First-principles data

| compound | system | method | remark | result |
|---|---|---|---|---|
| bare monoclinic HfO2(-111) | ordered monolayer of the thiol C11H24OS (R-SH → RS* + H*, R = 11-hydroxyundecyl, H* on a surface anion) | optB88-vdW on rev-vdW-DF2 geometries | not checked against measurements; a small difference, which magnifies errors; at one density or more, protons moved, so the layer isn't quite the equation's product | reaction energy per added molecule (on going from 2.29 to 4.58 per nm², negative if favourable) -2.3 eV |
| Cl-covered α-cristobalite SiO2(101) (Cl coverage 4.9 nm⁻²) | inhibitor layer of aniline (bound by aniline + Cl* → C6H6N* + HCl), 1.63 nm² periodic slab model | HSE06-D3(BJ)//r²SCAN+rVV10 | r2SCAN+rVV10 missed its lab check on layers' densities and losses; this layer may not form | reaction energy per added molecule (from 0 to 0.6 per nm²) 0.05 eV; reaction energy per added molecule (from 0.6 to 1.2 per nm²) -0.04 eV; reaction energy per added molecule (from 1.2 to 1.8 per nm²) -0.12 eV; reaction energy per added molecule (from 1.8 to 2.5 per nm²) -0.11 eV; reaction energy per added molecule (from 2.5 to 3.1 per nm²) 0.05 eV; reaction energy per added molecule (from 3.1 to 3.7 per nm²) -0.20 eV |
| bare Cu(111) | inhibitor layer of CF3COOH (bound by CF3COOH → C2O2F3* + ½ H2), 1.48 nm² cell | RPBE//r²SCAN+rVV10 | r2SCAN+rVV10 missed its lab check on layers' densities and losses | reaction energy per added molecule (from 0 to 0.7 per nm²) 0.07 eV; reaction energy per added molecule (from 0.7 to 1.3 per nm²) 0.22 eV; reaction energy per added molecule (from 1.3 to 2 per nm²) 0.20 eV; reaction energy per added molecule (from 2 to 2.7 per nm²) 0.40 eV; reaction energy per added molecule (from 2.7 to 3.4 per nm²) 0.37 eV; reaction energy per added molecule (from 3.4 to 4 per nm²) 0.13 eV |
| clean (0001) surface of ruthenium | inhibitor layer of ethanethiol (bound by EtSH → C2H5S* + ½ H2), 1.57 nm² periodic slab model | r²SCAN+rVV10 | this method missed its lab check on layers' densities and losses | reaction energy per added molecule (from 4.4 to 5.1 per nm²) -1.74 eV; reaction energy per added molecule (from 5.1 to 5.7 per nm²) -1.35 eV; reaction energy per added molecule (from 5.7 to 6.3 per nm²) -1.10 eV; reaction energy per added molecule (from 6.3 to 7 per nm²) -0.41 eV |
| clean (110) surface of tungsten | inhibitor layer of HCOOH (bound by HCOOH → CHO2* + ½ H2), 1.48 nm² periodic slab model | r²SCAN+rVV10 | this method missed its lab check on layers' densities and losses | reaction energy per added molecule (from 4.7 to 6.1 per nm²) -2.53 eV; reaction energy per added molecule (from 6.1 to 6.7 per nm²) -2.16 eV |
| clean (0001) surface of cobalt | inhibitor layer of (dimethylamino)trimethylsilane (bound by SiMe3(NMe2) → SiC5H14N* + ½ H2), 1.47 nm² periodic slab model | r²SCAN+rVV10 | this method missed its lab check on layers' densities and losses | reaction energy per added molecule (from 0 to 0.7 per nm²) -0.89 eV; reaction energy per added molecule (from 0.7 to 1.4 per nm²) -0.64 eV; reaction energy per added molecule (from 1.4 to 2 per nm²) -0.63 eV; reaction energy per added molecule (from 2 to 2.7 per nm²) 0.36 eV |
| adsorbate-free α-Al2O3(0001) | ordered monolayer of the sulfonic acid C8H18O3S (R-SO3H → RSO3* + H*, R = octyl, H* on a surface anion) | rev-vdW-DF2 | not checked against measurements; a small difference, which magnifies errors | reaction energy per added molecule (on going from 2.56 to 3.41 per nm², negative if favourable) -3.6 eV; reaction energy per added molecule (on going from 3.41 to 5.11 per nm², negative if favourable) -2.0 eV |
| clean (110) surface of molybdenum | inhibitor layer of acetic acid (bound by AcOH → C2H3O* + O* + ½ H2), 1.54 nm² periodic slab model | RPBE//r²SCAN+rVV10 | r2SCAN+rVV10 missed its lab check on layers' densities and losses; the first product reacted further | reaction energy per added molecule (from 0 to 0.7 per nm²) -2.46 eV; reaction energy per added molecule (from 0.7 to 1.3 per nm²) -2.43 eV; reaction energy per added molecule (from 1.3 to 2 per nm²) -2.41 eV; reaction energy per added molecule (from 2 to 2.6 per nm²) -1.81 eV; reaction energy per added molecule (from 2.6 to 3.3 per nm²) -1.31 eV; reaction energy per added molecule (from 3.3 to 3.9 per nm²) -0.82 eV |
| bare (001) surface of the monoclinic polymorph of WO3 | ordered monolayer of the amine C10H6F17N (R-NH2 → RNH2*, R = 1H,1H,2H,2H-perfluorodecyl) | BEEF-vdW on rev-vdW-DF2 geometries | not checked against measurements; a small difference, which magnifies errors | reaction energy per added molecule (on going from 1.84 to 3.69 per nm², negative if favourable) -2.1 eV |
| pristine (111) facet of Au | ordered monolayer of the carboxylic acid C13H26O2 (R-COOH → RCOO* + ½ H2, R = dodecyl) | BEEF-vdW on rev-vdW-DF2 geometries | not checked against measurements; without the herringbone reconstruction; a small difference, which magnifies errors | reaction energy per added molecule (on going from 3.92 to 4.58 per nm², negative if favourable) -1.6 eV; reaction energy per added molecule (on going from 4.58 to 5.49 per nm², negative if favourable) 1.6 eV |
| amorphous Si3N4 surface with 4.3 NH2 nm⁻² and 4.3 NH nm⁻² | inhibitor layer of iodoethane (bound by EtI + H* → C2H5* + HI), 1.16 nm² periodic slab model | ωB97M-V//r²SCAN+rVV10 | r2SCAN+rVV10 missed its lab check on layers' densities and losses; one patch of a glass that a learned potential made; the full layer is unfavourable at 200 °C and 100 Pa; the slab has a lower form; this layer may not form | reaction energy per added molecule (from 4.3 to 5.2 per nm²) 0.30 eV; reaction energy per added molecule (from 5.2 to 6 per nm²) 0.65 eV |
| clean (101) facet of anatase-phase TiO2 | ordered monolayer of the thiol C11H24OS (R-SH → RS* + H*, R = 11-hydroxyundecyl, H* on a surface anion) | rev-vdW-DF2 | not checked against measurements; a small difference, which magnifies errors; at one density or more, protons moved, so the layer isn't quite the equation's product | reaction energy per added molecule (on going from 2.58 to 3.45 per nm², negative if favourable) -1.5 eV; reaction energy per added molecule (on going from 3.45 to 5.17 per nm², negative if favourable) -1.8 eV |
| clean TiN(100) | inhibitor layer of diethyl sulfide (bound by Et2S → C2H5S* + C2H5*), 1.78 nm² periodic slab model | rev-vdW-DF2//r²SCAN+rVV10 | r2SCAN+rVV10 missed its lab check on layers' densities and losses | reaction energy per added molecule (from 0 to 0.6 per nm²) -1.19 eV; reaction energy per added molecule (from 0.6 to 1.1 per nm²) -1.22 eV; reaction energy per added molecule (from 1.1 to 1.7 per nm²) -1.16 eV; reaction energy per added molecule (from 1.7 to 2.2 per nm²) -0.90 eV |
| bare wurtzite ZnO(10-10) | ordered monolayer of the thiol C18H38S (R-SH → RS* + H*, R = octadecyl, H* on a surface anion) | r²SCAN+rVV10 on rev-vdW-DF2 geometries | not checked against measurements; a small difference, which magnifies errors | reaction energy per added molecule (on going from 2.98 to 3.98 per nm², negative if favourable) -3.3 eV; reaction energy per added molecule (on going from 3.98 to 4.47 per nm², negative if favourable) -2.4 eV |